Simulation summary

formula, space group, system, functional, remark, result
TiN(001)/m-HfO₂(010)/TiN(001) stack with 7.5 extra O atoms per nm², -, O atom (bonded to 2 Ti at 1.92 to 2.11 Å and 1 Hf at 2.07 Å; 2.9 Å from the defect's centre; 1.8 Å into the monoclinic HfO2(010) from the electrode's outer plane) at N on O's site (1.5 Å into the monoclinic HfO2(010) from the electrode's outer plane) in a stack, r2SCAN, one small model of the interface; includes a wider rearrangement of the stack, Bader charge of O (ground state) -1.20 e; gain of electrons on the atom with a core hole (in the bands within about 1 eV of the Fermi level) 0.00
"diamond(111), with one H on each top C atom, after adsorbing 13.7 H per nm²", -, 0.88 nm² cell, r²SCAN+rVV10, "a rebuilt layer, which a real surface needn't reach; this method missed its lab check on level shifts", shift of the vacuum level from the unmodified surface (against the potential deep in the slab) -0.07 eV
SiO₂(101) surface (α-cristobalite) bearing 4.9 OH/nm² as single silanols, -, "reaction O-AlEt2* + O3 → O-AlEt(CH2CH2-OOOH)* (oxidant's insertion; following O-H* + AlEt3 → O-AlEt2* + C2H6; the grafted Al is bonded to one O and one OH of the surface), 1.63 nm² cell", transition-state theory on RPBE//r²SCAN+rVV10, not checked against measurements; a higher saddle may lie on the way; a lower path may exist; a spin crossing wasn't calculated; one determinant describes ozone poorly, "log10 of the rate of crossing the barrier in s⁻¹ (from the gas at 1 Torr, per free site, 400 °C) 4.0"
(100) surface of Si₀.₅Ge₀.₅ in the 2×1 reconstruction with one H at each end of every dimer, -, "etch step (*Ge)(*Si)(*SiH)GeH + H(g) → (*Ge)(*Si)GeH2 + *SiH• (H• breaking the Ge-Si dimer bond, from the Ge side), at a site with one Ge that starts bonded to H at 1.54, Si at 2.40, Si at 2.46 and Ge at 2.44 Å, whose 2.46 Å bond breaks, 1.22 nm² cell", RPBE//r²SCAN+rVV10, not checked against measurements; one random arrangement of the alloy, reaction energy (from the separated reactants to the product) -1.02 eV
an O vacancy holding one H in amorphous In-W oxide (In:W = 5:1), -, "mean over sites, Fermi level at the conduction band minimum, against ½O2 and ½H2", HSE06 (relaxed in HSE06), "a learned potential made the glass; not checked against measurements; single trapped electrons weren't searched, and may be lower in hybrids; some of its traps are shallow in r2SCAN, and may ionise in a larger cell", formation energy (charge -1) 4.00 eV
a shorted capacitor of wurtzite GaN (0001) between NiO2-ended LaNiO3(001) electrodes, -, "8 cation planes thick, cubic perovskite LaNiO3 strained to fit the film, single domain, at the interface that the polarization points away from", r²SCAN+rVV10, not checked against measurements; an electrode reconstructed; an interface reacted, distance from the film's outermost cations to the electrode's first plane 2.04 Å; buckling of the electrode's first plane 3.12 Å; Bader charge of the nearer half of the electrode -6.08 e/nm²; mean Bader charge of the film's outermost N -0.80 e; greatest height of the film's N beyond its outermost cations 3.24 Å
the third transition state in the aqueous oxidation of the Ga-P bond of Ga(OH)2(H2O)-PH2 (a cluster model of GaP) by H2O2, -, "3 further explicit waters, etchant at 1 mol/L, multistep oxidation; at this point: P-O forms, Ga-P breaks, O-O breaks and H transfer", B3LYP-D4/C-PCM, -, Ga-P distance (bond to the leaving group) 2.884 Å; magnitude of the imaginary frequency 554 cm-1
a-Si:H with C_H = 10 at.% (simulation cell: H₁₂Si₁₀₈), -, "reaction Si-H + CH3OH → Si-OCH3 + H2 of one molecule with one Si-H bond, at one 1.5 Å bond picked as typical, with the attacked Si bonded to H at 1.50, Si at 2.38, Si at 2.39 and Si at 2.41 Å, and the leaving H to 1 Si", PBE0-D3(BJ) on r²SCAN+rVV10 geometries, "barely checked against measurements; a learned potential made the glass; probably about 0.2 eV too low, to judge by coupled cluster on molecules", activation barrier (from the molecule's lowest state beside the bond) 2.37 eV
a single Sn adatom on Rh(100), -, -, PBEsol, the same calculation in r2SCAN+rVV10 missed its lab check on metal adatoms, adsorption energy from the free atom (negative if bound) -5.622 eV
alpha-aluminum oxide, "R3̄c, No. 167", "carbon-for-aluminum substitution, net spin 1 μB at charge +2 and 0 μB at charge +1", HSE06, "from an extrapolated curve; such barriers missed their lab check, and real ones can be far lower", classical capture barrier from the configuration-coordinate curves (hole capture at charge +1) 0.09 eV; Marcus capture barrier (hole capture at charge +1) 0.10 eV
hafnia, -, "recoil event initiated on the oxygen sublattice, monoclinic baddeleyite structure, axes a < b < c, β = 99°, bonded to 4 Hf, 192-atom cell at 0 K, kicked about 3° off [100], 61° from pointing at a bonded neighbour, on a line that passes 1.1 Å from the O atom 2.8 Å ahead", r²SCAN molecular dynamics, -, greatest kinetic energy of any other atom (after a recoil of 35.7 eV) 3.9 eV; greatest kinetic energy of any other atom (after a recoil of 39.1 eV) 4.1 eV; greatest kinetic energy of any other atom (after a recoil of 42.8 eV) 4.2 eV
4H-SiC, P63mc, "Al on Si's site next to Be on Si's site, 4H polytype, charge 0, spin 1/2, on the hexagonal site of Si and the quasi-cubic site of Si, about Cs symmetry, nucleus: C with 1 Be at 1.74 Å, 2 Si at 1.85 Å and 1 Al at 2.08 Å, 3.05 Å from the atom with the most spin", DD-PBE0 on HSE06 geometries, "the ground state is unsure; may be spin-contaminated; rough, as it's sensitive to the k-mesh", isotropic ¹³C hyperfine coupling a 3.25 MHz; axial ¹³C hyperfine coupling b (A∥ = a + 2b) -12.0 MHz
diamond-cubic germanium, "Fd3̄m, No. 227", "substitutional nickel impurity, neutral, 1e20 defects/cm³", PBEsol (partly with r²SCAN force constants) + T-matrix and Boltzmann transport, "the same calculation in r2SCAN missed its lab check; rough, as its electronic state depends on the k-points; the host's gap nearly or wholly closes in this functional; rough, as an atom is too loosely held to be harmonic; the force constants are rough", lattice thermal conductivity at 200 K 20.5 W/(m K); lattice thermal conductivity at 400 K 13.9 W/(m K); lattice thermal conductivity at 600 K 10.5 W/(m K)
Si vacancy near the Al₂O₃/Si(001) interface, -, "4.6 Å into the Si from interface 2, the lower (001) face of Si against Al2O3, at a site bonded to 4 Si", HSE06, one site in one model; one charge is only metastable; this method missed its lab check, transition level above valence band of Si (+2/+1) -0.29 eV; transition level below conduction band of Si (+2/+1) 1.41 eV; transition level above valence band of amorphous Al2O3 (+2/+1) 3.13 eV; transition level below conduction band of amorphous Al2O3 (+2/+1) 2.31 eV
GaP (F-43m) with Te on 1.56% of the P sites (3.9×10²⁰ cm⁻³), -, "periodic array of neutral dopants, at the undoped r2SCAN lattice, no spin-orbit coupling", LAK on r²SCAN geometries, the same calculation in HSE06 missed its lab check, computed change in the band gap on doping (between the host-like band edges) -0.023 eV
amorphous In-Ga-Zn-O (In:Ga:Zn = 5:1:6), -, "O atom (neighbours Zn at 2.01 Å (which has 5 O), In at 2.13 Å (5 O), In at 2.15 Å (6 O), In at 2.55 Å (5 O)), defect-free, quenched sample 6, 1 eV broadening, energy scale calibrated to ZnO's measured peak", LAK with a full core hole on r²SCAN geometries, such values missed their lab check; a learned potential made the glass, onset of the O K-edge absorption (where the cross-section reaches 0.25 Mb) 531.64 eV; centroid of the O K-edge absorption (over 528 to 548 eV) 538.02 eV; peak energy of the O K-edge absorption (1st of 3 peaks) 533.5 eV; peak energy of the O K-edge absorption (2nd of 3 peaks) 537.2 eV; peak energy of the O K-edge absorption (3rd of 3 peaks) 539.3 eV